Computed values

| Crystal | Symmetry | Method | Elastic-constant Debye temperature T_D [K] |
|---|---|---|---|
| BaCaNSbSr | Pmmm | PET-OMat-S (machine-learned potential) | 295.0 |
| Zr6C5O | C2/m | r²SCAN | 715.5 |
| N2OTaY | Pmc2_1 | r²SCAN | 429.6 |
| Sr2LaSc3Sn2O12 | R3 | MACE-MPA-0 (machine-learned potential) | 488.4 |
| CrF6InSc | C2 | GGA-PBEsol | 209.2 |
| Ti4Mo3 | Cm | GGA-PBEsol | 365.3 |
| AlNi2P | P2_1/c | GGA-PBEsol | 509.1 |
| Sc3URe8 | P3m1 | MACE-MPA-0 (machine-learned potential) | 254.7 |
| NbFeP | Pnma | GGA-PBEsol | 621.8 |
| Au5Sc | C2/m | GGA-PBEsol | 176.5 |
| InIr2W | P4/mmm | GGA-PBEsol | 337.4 |
| IrOY3 | Cmcm | GGA-PBEsol | 282.5 |
| Hf2Co2Zn | Immm | GGA-PBEsol | 286.0 |
| AgInSeTe | I2_12_12_1 | LDA | 164.0 |
| AgIrMoW | Pmma | GGA-PBEsol | 373.5 |
| Br3K2Rb | P1 | HSE | 149.3 |
| O6SnTiZn2 | R3 | PET-MAD-S 1.6 (machine-learned potential) | 567.6 |
| Bi2La3Te | Immm | GGA-PBEsol | 198.1 |
| CsPd2Rb3Se4 | Cm | r²SCAN | 172.6 |
| Au2BaO8Sr4 | I4/mmm | SevenNet-l3i5+D3(BJ) (machine-learned potential) | 287.6 |
| Ca2GaPt2Sn3 | Cm | GGA-PBEsol | 240.2 |
| Ga5Sb3Se3 | Pmm2 | PET-OMat-S (machine-learned potential) | 212.0 |
| Ca2PoTe | P4/mmm | GAM | 199.0 |
| Ge5SiW3 | C2 | r²SCAN | 422.6 |